Computed values

* MgZnO2 (Pmc21), Ta on Mg's site, an ordered alloy: r2SCAN meta-GGA Ta–O nearest-neighbour bond length for charge +3 1.88 Å, magnitude of the Ta displacement from its lattice site for defect charge +3 0.07 Å
* a-InGaZnO (In:Ga:Zn = 1:1:4), Zn atom (neighbours O at 1.95, 1.96 and 1.98 Å; nearest metal Zn at 2.72 Å; 1.78 Å from the defect) with the most spin in its sphere at an O vacancy (charge +1; the missing O was bonded to 4 Zn; nearest metals Zn at 1.8 Å, Zn at 2.1 Å, Zn at 3.1 Å, Zn at 3.2 Å and In at 3.4 Å): r2SCAN meta-GGA (remark: not checked against measurements; a learned potential made the glass; it may ionize in a larger cell; the isotropic part lacks core polarization; this form is never the stable one in HSE06) isotropic HFCC of ⁶⁷Zn 276 MHz, ⁶⁷Zn hyperfine coupling Axx (smallest-magnitude principal value) 265 MHz, zinc-67 principal hyperfine parameter A of intermediate magnitude 269 MHz, principal ⁶⁷Zn HFCC (largest in magnitude) 293 MHz
* gas-phase dissociative ionization e⁻ + SbCl2(SMe) → SbCl2 + SMe⁺ (rearranged) + 2 e⁻: ωB97M-V//ωB97X-D3(BJ) (remark: not checked against measurements) 0 K thermochemical limit for the reaction 10.35 eV
* non-crystalline Ga₂O₃, Ga atom (bonded to 4 O at 1.83 to 1.87 Å) (the higher in coupling of 2 such), defect-free, quenched sample 6: HSE06 on r²SCAN geometries (remark: such values missed their lab check; a learned potential made the glass) ⁷¹Ga QCC (C_Q) -12.6 MHz
* reaction of SiHF(SiH₃)₂ with NH₂OH in water to give SiF(ONH₂)(SiH₃)₂ and H₂, undissociated molecules at 1 mol/L in pure water, no explicit solvent: ωB97M-V/SMD//B3LYP-D4 (remark: checked against only a few measurements) Gibbs free energy of reaction at 25 °C -66.0 kJ/mol, reaction energy (electronic, no ZPE or thermal corrections) -66.6 kJ/mol
* α-cristobalite SiO2(101) with 4.9 single silanols per nm², etch step (*O)SnF3 + H2O(g) → *OH + SnF3(OH)(g) (H2O breaking the last Sn-O back bond; once the site has reacted with 2 HF; Sn in place of the reacting Si atom; the site also has a dative bond to *OH), 1.63 nm² cell: r²SCAN+rVV10 zero-point vibrational energy (ZPVE) correction to the pre-reaction adsorption energy 0.13 eV
* H-terminated Ge(110) except at the reaction site, reaction GeH3* + H* → GeH2* + H2(g) (elimination from an adsorbed fragment; the group's H leaves with the other site's H) at two bonded surface atoms (Ge-GeH3 and Ge-H), 1.36 nm² cell: HSE06-D3(BJ)//r²SCAN+rVV10 (remark: not checked against measurements; other bonds change too) Eb,rev referenced to the adsorbed products 0.39 eV
* clean Mo(110) surface, loss peak (mostly the O-H stretch of OH bonded to three Mo) in the infrared difference spectrum (after less before, reacting groups only, field normal to the surface, 20 cm-1 line width) of the step OH* → O* + H* (earlier: OH is adsorbed alone), 1.1 nm² cell: r²SCAN+rVV10 (remark: such values missed their lab check in r2SCAN+rVV10; the product may have lower forms) wave number (harmonic) 3749 cm^-1
* GaN(10-10), with one F on each top Ga and one H on each top N, after adsorbing 8.1 HF per nm², 0.99 nm² cell: HSE06//r²SCAN+rVV10 (remark: a rebuilt layer, which a real surface needn't reach) vacuum-referenced VBM of the slab's upper half -9.19 eV, lowest unoccupied eigenvalue of the upper half of the slab, aligned to the vacuum level -5.26 eV
* amorphous oxide of In and Zn in the atomic ratio 1:3, Zn atom (bonded to 4 O; 2.50 Å from the defect) at interstitial H (charge +1; as a hydroxyl; nearest metals Zn at 2.2 Å, Zn at 2.5 Å, In at 2.7 Å, In at 2.8 Å and Zn at 2.8 Å): r2SCAN meta-GGA (remark: not checked against measurements; a learned potential made the glass; without the cell's charged background, about 0.2 eV higher per unit of positive charge; with the core hole its sign may differ) Zn 1s binding energy shift in the initial-state approximation, relative to the Zn mean in the pristine film -0.05 eV, initial-state chemical shift of the Zn 1s XPS binding energy from the same atom's defect-free value 0.15 eV
* gaseous GaCl2(NMe2), name: dichloro(dimethylamido)gallium: binary-encounter-Bethe (BEB) theory on G0W0 levels//ωB97X-D3(BJ) (remark: not checked against measurements) electron-impact total ionization cross section (TICS) at 70 eV 17.4 Å², electron-impact total ionization cross section (TICS) at 100 eV 17.0 Å², electron-impact total ionization cross section (TICS) at 200 eV 13.6 Å², electron-impact total ionization cross section (TICS) at 500 eV 8.22 Å², electron-impact total ionization cross section (TICS) at 1000 eV 5.08 Å²
* hexagonal Si₂V (P6₂22), interstitial sulfur, most stable site, S next to 4 Si and 4 V, S taken from S2 gas: r²SCAN+rVV10 on rescaled r²SCAN geometries (remark: not checked against measurements) dissolution energy neglecting zero-point vibrations 4.60 eV, E_sol incl. r2SCAN ZPE 4.64 eV
* the reactant complex of the gas-phase protolysis Pt(OH)Cl(CO)2 + H2O → Pt(OH)2(CO)2 + HCl, singlet: ωB97X-D3(BJ) H–Cl distance (bond formed in the reaction) 4.30 Å, Mayer bond order of the H–Cl bond formed in the reaction 0.00
* bare Ta(110), ordered monolayer of the phosphonic acid C6H7O3P (R-PO(OH)2 → RPO3H* + ½ H2, R = phenyl): BEEF-vdW on rev-vdW-DF2 geometries (remark: this kind of calculation missed its lab check; at one density or more, a proton has passed between the heads, so the equation gives their average form; at one density or more, a ring has leant over, and binds through its carbons) SAM packing density with the lowest energy per adsorbate (3.72 vs 4.35 vs 5.21) 3.72 molecules/nm²
* complex of Ga(C₂H₅)₃ with atomic oxygen that precedes the gas-phase abstraction yielding Ga(C₂H₄)(C₂H₅)₂ and OH, triplet: r²SCAN-D4//ωB97X-D3(BJ) (remark: not checked against measurements) relative enthalpy ΔH at 298 K (isolated reactants taken as zero) -190.4 kJ/mol
* amorphous oxide of Ga and Zn in the atomic ratio 2:1, O atom (bonded to 1 Ga and 2 Zn; 2.62 Å from the defect) at an O vacancy with one H 2.2 Å away (charge -1; as H on metal; the missing O was bonded to 2 Ga and 1 Zn; the metals nearest to the vacant site are Ga at 1.2 Å, Zn at 1.9 Å, Ga at 2.4 Å, Ga at 2.7 Å and Zn at 3.1 Å): r2SCAN meta-GGA (remark: such values missed their lab check; a learned potential made the glass; metals trap two of the electrons) C_Q (e²qQ/h) of ¹⁷O 6.06 MHz, quadrupolar asymmetry parameter ηQ 0.65
* Si₂Cl₆ adsorbate on the Si-terminated (111) surface of CoSi₂ precovered with 3.4 C₅H₅ per nm², 1.49 nm² cell: rev-vdW-DF2 (remark: the search may have missed a lower arrangement of the layer) longest intra-adsorbate Cl-Si bond length 2.05 Å, Si–Si bond length in the adsorbate 2.34 Å
* surface-hydroxylated m-ZrO₂(-111) (4.5 OH_br/nm²), surface O atom (bonded to 3 Zr, and to Ti of the adsorbate; 0.8 Å below the adsorbate-free surface's top heavy atom) beside the adsorbed product of the step O-H* + TiCl4 → O-TiCl3* + HCl, coverage 0.75 per nm²: r²SCAN+rVV10 (remark: the product may have lower forms) d_min(O–Zr) 2.23 Å, maximum O–Zr bond length 2.44 Å, length of the O-Ti bond to the adsorbed species 2.00 Å
* thermal ALD of CoSi on Co/Si-terminated CoSi(100) from Co(iPr-amd)2, then SiCl4, then H2, doses: 10 Pa for 2 s then 100 Pa for 10 s then 100 Pa for 10 s, with 5 s purges, iPr-amd: N,N'-diisopropylacetamidinate: a mean-field microkinetic model on rev-vdW-DF2 (worse than guessing on published processes) (remark: this model missed its lab check; growth from the precursor alone may be false; the precursor already loosens a ligand as it lands; the model has no sink for the precursor's carbon, so any that stays limits growth; unlimited, CVD-like growth from an endless supply of gas, off the film's composition, with solid C favoured) net growth per cycle (GPC) of Co at 100 °C 0.52 atoms/nm², net growth per cycle (GPC) of Si at 100 °C 0.00 atoms/nm²
* HfO2/SiO2 on Si(110), Hf atom (bonded to 6 O at 1.97 to 2.34 Å and 1 H at 2.03 Å; bonded to the added H; 1.2 Å into the amorphous HfO2 from the SiO2/HfO2 interface nearest the channel's lower face) at interstitial H (charge -1; 0.6 Å into the amorphous SiO2 from the SiO2/HfO2 interface nearest the channel's lower face) in a stack: PBEsol ΔSCF on HSE06 geometries (remark: atoms' shifts narrowly missed their lab check; one small model of the interface; a final state kept from drawing electrons into an empty level; the frozen core made Hf's shifts 21% too large in test molecules) Hf 4f core-level shift with respect to the mean binding energy in the interior of a-HfO₂ without the defect -0.51 eV, initial-state term of the Hf 4f XPS chemical shift, measured from the mean peak position within the amorphous HfO₂ layer of the model without the defect -0.47 eV, final-state shift ΔEFS(Hf 4f) vs. the mean line inside a-HfO₂ without the defect -0.04 eV
* amorphous oxide of Ga and Zn in the atomic ratio 1:5, O atom (neighbours Zn at 1.98 Å (which has 4 O), Zn at 2.02 Å (4 O), Zn at 2.10 Å (3 O), Zn at 2.16 Å (4 O), Zn at 2.30 Å (4 O); 2.86 Å from the defect) at an O vacancy (charge 0; the missing O was bonded to 4 Zn; nearest metals Zn at 1.5 Å, Zn at 1.5 Å, Zn at 1.9 Å, Zn at 2.4 Å and Zn at 3.4 Å): r2SCAN meta-GGA (remark: not checked against measurements; a learned potential made the glass; with the core hole its sign may differ) O 1s binding energy shift in the initial-state approximation, relative to the O mean in the pristine film 0.09 eV, initial-state chemical shift of the O 1s XPS binding energy from the same atom's defect-free value 0.40 eV
* beta-N₄Si₃, interstitial hydrogen adjacent to interstitial hydrogen, net spin 1 μB at charge -1 and 0 μB at charge -2, in a metastable form at charge -2: r2SCAN meta-GGA (remark: one charge is never the lowest (negative U); the pair isn't bound at some charges; such barriers missed their lab check, and real ones can be far lower) electron capture barrier Eb (classical, CCD, initial charge state q = -1) 0.38 eV
* substitutional Si on the C site near the SiO₂/4H-SiC(1-100) interface, 0.7 Å into the 4H-SiC from interface 1, at a site bonded to 4 Si: TASK (remark: one site in one model; shallow levels aren't counted; includes a wider rearrangement of the stack; a charge may be bound only by the small cell) q(EF = E_VBM), 4H-SiC 2 e, stable charge state at the CBM of 4H-SiC 0.00 e
* HfO₄Zr (Pc), magnesium substitutional on hafnium adjacent to a tantalum substitutional on hafnium, polar orthorhombic phase, Hf and Zr in alternate (001) planes, charge -2, spin 1/2, about C1 symmetry, nucleus: O with 2 Zr at 2.11 to 2.18 Å, 1 Mg at 2.14 Å and 1 Ta at 2.19 Å, 2.19 Å from the atom with the most spin: DD-PBE0 on HSE06 geometries Fermi contact hyperfine coupling a_iso of ¹⁷O 0.53 MHz, A_dip(¹⁷O) (A∥ = A_iso + 2A_dip) -3.99 MHz, ¹⁷O nuclear quadrupole coupling e²Qq/h 0.96 MHz, Voronoi spin population of the atom 0.039 electrons
* the reaction SiH2I2* → SiH2I* + I* on Ni-terminated δ-Ni2Si(100) (axes b < a < c) precovered with 5.7 Cl per nm², 1.05 nm² cell: harmonic transition-state theory on RPBE//rev-vdW-DF2 300 °C reverse rate constant per site at unit coverages, log10(k/s⁻¹) 0.2, log10(reaction probability per collision from the gas) at 300 °C, site blocking by the layer ignored -9.3
* ligand redistribution ReF₆(g) + AlH(CH₃)₂(g) → ReHF₅(g) + Al(CH₃)₂F(g): r²SCAN-D4//ωB97X-D3(BJ) (remark: not checked against measurements; strong spin-orbit coupling is left out) enthalpy of TS 1 of 2 at 298 K relative to the separated reactants, doublet surface -23.6 kJ/mol
* initially bare α-Al2O3(1-102), after replacing 6.6 O per nm² by S, reaction O(surface) + H2S(g) → S(surface) + H2O(g), 1.22 nm² cell: RPA@PBEsol//r²SCAN+rVV10 (remark: not checked against measurements; a rebuilt layer, which a real surface needn't reach) avg. reaction energy, zero to current coverage 0.79 eV
* trigonal Al₃Ni₂ (P-3m1), platinum diffusion by exchange with a vacancy, on Ni's site, paired with a vacancy of Ni: RPBE on r²SCAN geometries (remark: the same calculation in r2SCAN missed its lab check) extrinsic diffusion activation energy (fixed vacancy concentration) 2.38 eV
* HfF₄ surface with (100) orientation, reaction Hf(N2H4)2* + 4 F* → Hf vacancy + HfF4(N2H4)2(g) at a top Hf atom (originally bonded to 6 F), 1.52 nm² cell: ωB97M-V//r²SCAN+rVV10 (remark: not checked against measurements) energy required for desorption of the etch product 4.83 eV
* a-InGaZnO (In:Ga:Zn = 4:1:1), O atom (bonded to 1 In, 2 Ga and 1 Zn at 1.87 to 2.24 Å), defect-free, quenched sample 5: r2SCAN meta-GGA (remark: such values missed their lab check; a learned potential made the glass) C_Q (e²qQ/h) of ¹⁷O 2.92 MHz, quadrupolar asymmetry parameter ηQ 0.23
* CH₃CHOH on iridium(111) with a Me-amd precoverage of 2.5 per nm², 1.61 nm² cell, Me-amd: N,N'-dimethylacetamidinate: rev-vdW-DF2 (remark: this method missed its lab check on clean surfaces) ΔEf (vs. CH₄(g), H₂O(g), H₂(g)) 1.36 eV
* the gas-phase ligand exchange Ir(acac)(cod) + AlI3 → Ir(cod)I + Al(acac)I2, acac: acetylacetonate, cod: 1,5-cyclooctadiene: transition-state theory with Eckart tunneling on PBE0-D3(BJ)//ωB97X-D3(BJ) (remark: not checked against measurements; overstated, as the saddle lies below the reactants; the pair may be trapped as a complex) common logarithm of the high-pressure limiting rate coefficient in cm³ molecule⁻¹ s⁻¹ at 100 °C -9.8, common logarithm of the high-pressure limiting rate coefficient in cm³ molecule⁻¹ s⁻¹ at 200 °C -9.9, common logarithm of the high-pressure limiting rate coefficient in cm³ molecule⁻¹ s⁻¹ at 300 °C -10.6, common logarithm of the high-pressure limiting rate coefficient in cm³ molecule⁻¹ s⁻¹ at 400 °C -11.5